According to ωB97M-V//ωB97X-D3(BJ), the gas-phase protolysis Co(tmeda)Cl2 + HN(CH3)2 → Co(N(CH3)2)(tmeda)Cl + HCl (tmeda: tetramethylethylenediamine) (remark: this method missed its lab check on transition metals' reaction enthalpies) has a Δ_rH(298 K) of 133.6 kJ/mol, a Δ_rG(100 °C, 1 bar) of 142.4 kJ/mol, a Δ_rG(200 °C, 1 bar) of 145.0 kJ/mol, a Δ_rG(300 °C, 1 bar) of 147.4 kJ/mol and a Δ_rG(400 °C, 1 bar) of 149.7 kJ/mol. At the r²SCAN ΔSCF on r²SCAN+rVV10 geometries level, an F atom (bonded to Si of the surface; one of 3 alike) of reacted ClF3 (split into Cl (on Si) and 3 × F (on Si)) on Si(100)-(2×1), with one F on each dimer atom (coverage 0.85 per nm²) (remark: other products may be lower) shows a BE(F 1s) relative to E_vac of the surface prior to adsorption (single-line experimental calibration) of 692.34 eV. At the DD-PBE0 on HSE06 geometries level, N on the O site adjacent to Mg on the Al site in alpha-Al₂O₃ [R3̄c] (spin-1/2 center with charge -1 and roughly C1 symmetry) shows a total aluminum spin population of 0.01 electrons, a total magnesium spin population of 0.02 electrons, a total nitrogen spin population of 0.85 electrons and a total oxygen spin population of 0.12 electrons. According to binary-encounter-Bethe (BEB) theory on G0W0 levels//ωB97X-D3(BJ), gaseous LaF2 (name: lanthanum difluoride) (remark: not checked against measurements) has a ⟨σ_ion v⟩ for Maxwellian electrons at kT_e = 2 eV of 2e-15 m³/s, a ⟨σ_ion v⟩ for Maxwellian electrons at kT_e = 3 eV of 7.1e-15 m³/s, a ⟨σ_ion v⟩ for Maxwellian electrons at kT_e = 5 eV of 2.4e-14 m³/s and a ⟨σ_ion v⟩ for Maxwellian electrons at kT_e = 10 eV of 7.7e-14 m³/s. According to DD-PBE0 on HSE06 geometries, Mg on the Ga site adjacent to Fe on the Ga site in beta-Ga₂O₃ [C2/m] (charge 0, spin 2, on the Ga site with 6 O at a mean 2.00 Å and the Ga site with 6 O at a mean 2.00 Å, about C1 symmetry, nucleus: Ga with 6 O at 1.92 to 2.11 Å, 3.06 Å from the atom with the most spin) has a ⁶⁹Ga quadrupole coupling constant of 14.3 MHz and a net spin within the atom's Voronoi cell of 0.003 electrons. According to r²SCAN, an H atom (neighbours In at 1.75 Å (which has 4 O); nearest O at 2.40 and 2.60 Å) at interstitial H (charge -1; as H on metal; nearest metals In at 1.8 Å, Ga at 2.5 Å, Zn at 2.7 Å, In at 3.0 Å and Ga at 3.1 Å) in In-Ga-Zn oxide (amorphous, 3:2:1 metal atomic ratio) (remark: such values missed their lab check, which had only other elements; a learned potential made the glass; usually not the lowest form at this charge) has a ²H quadrupole coupling C_Q (eQV_zz/h) of 0.053 MHz and an electric field gradient asymmetry parameter of 0.11. At the LAK on r²SCAN geometries level, an O atom (bonded to 2 In and 1 Zn; 3.94 Å from the defect) at interstitial H (charge -1; as a hydroxyl; nearest metals Zn at 2.4 Å, Zn at 2.4 Å, In at 2.6 Å, Zn at 2.7 Å and In at 2.9 Å) in a-In-Zn-O (cation ratio In:Zn = 1:5) (remark: such values missed their lab check; a learned potential made the glass; it may ionize in a larger cell; metals trap two of the electrons, and in HSE06 such forms are almost never as stable as charge +1) shows a ¹⁷O quadrupole coupling constant (C_Q) of 4.41 MHz. According to r²SCAN, the O-decorated V_N near the interface between Al₂O₃ and GaN(0001) (0.9 Å deep in GaN, interface 2, N-face (0001̄) GaN/Al₂O₃) (remark: one site in one model; a lower state of another sort isn't counted; not checked against measurements) has a binding energy of O in the p-type limit (E_F at the GaN VBM, free-atom reference, positive if bound) of 7.48 eV. At the HSE06 on r²SCAN+rVV10 geometries level, antipolar orthorhombic (Pbca) Hf₀.₅Zr₀.₅O₂ doped with 3.12 cat.% Ba, charge-compensated by oxygen vacancies on 1.56% of the O sites (ε_xx = ε_yy = -1% referred to the polar phase's (001) plane, this phase's own lowest-energy orientation, one SQS realization, Zr₁₆Hf₁₅BaO₆₃) (remark: not checked against measurements) shows a total energy relative to the ferroelectric orthorhombic (Pca2_1) film of -18.6 meV per formula unit. At the GGA-PBEsol level, Mn 6-atom cluster supported on TiN(111) with a complete O layer occupying the next layer of N sites (most stable configuration found, no reaction with the surface) (remark: the same calculation in r2SCAN+rVV10 missed its lab check; a larger cell may hold a lower, longer shape; an idealized termination) shows a cluster binding energy per atom vs. separated adatoms on the surface (positive = bound) of -0.19 eV, a single-atom removal energy, referenced to an isolated adatom on the surface of -0.07 eV, an average binding energy per atom of the supported cluster, free-atom reference (positive = bound) of 2.84 eV, an E_frag (4 + 2 atoms, fragments adsorbed) of 0.16 eV and an E_frag (3 + 3 atoms, fragments adsorbed) of -0.04 eV. At the r²SCAN+rVV10 level, P42/nmc tetragonal Hf₀.₇₅Zr₀.₂₅O₂, Al on 6.25% of cation sites, compensating O vacancies on 1.56% of O sites (cell and ions relaxed to zero stress, single Hf₂₃Zr₇Al₂O₆₃ SQS cell) (remark: the tetragonal cell is distorted, and is tetragonal only on average) shows a volume per cation of 33.01 Å^3. At the rev-vdW-DF2 level, the band of the bend of OH bonded to Ga and In (the higher in wavenumber of 2 such; one mode per cell) at the reacting site before the step O-AlCl2* + H2O → O-AlCl(OH)* + HCl (earlier: AlCl3 monomer binds at O-H and loses Cl as HCl) on a-InGaZnO₄ terminated by OH at an areal density of 6.9 nm⁻² (1.2 nm² supercell) (remark: such values missed their lab check in r2SCAN+rVV10; one small patch, and a learned potential made the glass) shows a harmonic vibrational frequency of 1073 cm-1. At the harmonic transition-state theory on optB88-vdW//rev-vdW-DF2 level, the reaction CH2C(C)OH* → CHC(C)OH* + H* on Ir(100) (remark: the same calculation in rev-vdW-DF2 missed its lab check on barriers) shows a log10(k_f/s⁻¹) at 200 °C of 7.8, a log10(k_f/s⁻¹) at 300 °C of 8.6, a log10(k_f/s⁻¹) at 400 °C of 9.2 and a log10 of the backward rate constant in site⁻¹ s⁻¹ at 300 °C and unit coverages of 5.6. At the r²SCAN+rVV10 on rev-vdW-DF2 geometries level, an ordered monolayer of the thiol C11H22S (R-SH → RS* + ½ H2, R = undec-10-enyl) on bare Rh(111) substrate (coverage 5.36 molecules nm⁻², 1 per surface cell) (remark: this kind of calculation missed its lab check; such changes were mostly too negative) shows a work function difference (coated minus uncoated) of -1.54 eV. According to PBEsol with a finer k-mesh on r²SCAN+rVV10 geometries, an MFM capacitor at V = 0 (film: Pca21 ZrO₂ (001), both electrodes: W (110)) (8 cation planes thick, bcc W strained to fit the film, abrupt single-domain model, polarization counted from cubic fluorite, with 1/2 O removed for each outermost cation at its top interface, polarized toward the top interface) (remark: the same calculation in HSE06 missed its lab check) has an n-type SBH (polarization away from the interface) of 1.27 eV, a Φ_n (P pointing toward the interface) of 1.11 eV, a φ_Bp at the interface where P points from the electrode into the film of 2.58 eV and a Φ_p (P pointing toward the interface) of 2.75 eV. At the HISS level, HfO₂/GaN(0001) interface with a nearby oxygen vacancy (amorphous HfO₂ on GaN(0001̄) (N face), interface no. 2, 1.5 Å from the interface into the HfO₂, site with 3 Hf nearest neighbours) (remark: one site in one model; the defect moves or rebonds away from this site; the same calculation in HSE06 missed its lab check) shows a (+1/0) charge transition level above the VBM of GaN of 2.72 eV. According to GGA-PBEsol, zinc blende AlN co-doped with 8.33% Li and 16.7% Si on the cation sites (cell and ions relaxed to zero stress, single Al₃₆Si₈Li₄N₄₈ SQS cell) (remark: not checked against measurements) has an a-axis lattice parameter of 4.351 angstrom. According to PBEsol ΔSCF on r²SCAN+rVV10 geometries, a C atom (bonded to 3 H and O) of intact adsorbed MeOH on bare Pd(111) (coverage 0.95 per nm²) has a BE(C 1s) relative to the Fermi edge with single-line experimental calibration of 285.70 eV. At the RPBE//rev-vdW-DF2 level, the decomposition of chemisorbed or physisorbed CH₂CH to surface-bound CH₂C and H on Al/Ru-terminated RuAl(110) shows an intrinsic activation energy of the surface step, from the adsorbed reactant of 0.41 eV. At the ωB97M-V/C-PCM//B3LYP-D4 level, Si–O bond cleavage by aqueous H₂F₃⁻ at Si(OH)₂-O in the Si(OH)₂O(SiH₂O) ring (a cluster model of strained SiO₂) (microsolvated by 3 extra waters, 1 mol/L etchant, associative route) (remark: this method missed its lab check) shows a relative Gibbs energy of the pre-reactive complex (25 °C, separated reactants as zero) of 7.1 kJ/mol, a free energy of the Si–F bond-forming transition state TS1 relative to the isolated reactants at 25 °C of 29.7 kJ/mol, a relative Gibbs energy of the intermediate adduct (25 °C, separated reactants taken as zero) of -20.0 kJ/mol and a ΔG of the product complex vs. separated reactants (25 °C) of -108.7 kJ/mol. At the HSE level, Ni on the Al site in CuAu-ordered Ga₀.₅Al₀.₅As (ordered alloy) shows a shortest Ni–As separation, defect charge 0 of 2.37 angstrom, a nickel displacement from the lattice site in the 0 charge state of 0.07 angstrom, a shortest Ni–As separation, defect charge -1 of 2.39 angstrom, a nickel displacement from the lattice site in the -1 charge state of 0.11 angstrom, a shortest Ni–As separation, defect charge -2 of 2.37 angstrom and a nickel displacement from the lattice site in the -2 charge state of 0.07 angstrom. At the r²SCAN level, an O atom (bonded to 3 Ga; 2.85 Å from the defect) at interstitial H (charge -1; as a hydroxyl; nearest metals Ga at 2.6 Å, Ga at 2.6 Å, Ga at 2.8 Å, Ga at 2.8 Å and In at 3.0 Å) in a-In-Ga-O (cation ratio In:Ga = 1:5) (remark: such values missed their lab check; a learned potential made the glass; the structure isn't a minimum in HSE06; metals trap two of the electrons, and in HSE06 such forms are almost never as stable as charge +1; includes a lasting rearrangement of the glass) shows a ¹⁷O quadrupole coupling constant (C_Q) of 6.13 MHz and an electric field gradient asymmetry parameter of 0.37. According to rev-vdW-DF2, the reaction AlCpI2* → AlCpI* + I* on Al/Rh-terminated RhAl(110) has a r(Al···I) of the scissile bond in the transition structure of 3.31 angstrom, a rigid-slab imaginary frequency at the first-order saddle point, given as a positive number of 14 cm-1, a q_Bader(ads) at the TS of -0.02 e and a ZPE correction to E_a,fwd of -0.02 eV. According to GGA-PBEsol, polar orthorhombic (Pca21) HfO2 with La on 3.12% of the cation sites and V on 3.12% of the cation sites (stress-free, one quasi-random Hf30LaVO64 cell, uniform polarization reversal through the tetragonal structure) (remark: the same calculation in r2SCAN+rVV10 missed its lab check; the tetragonal structure is distorted; real films switch at far lower fields) has a forward intrinsic coercive field (maximum-slope estimate from the switching path) of 17.7 MV/cm and an intrinsic switching field from the maximum slope of the energy path, backward of 13.4 MV/cm.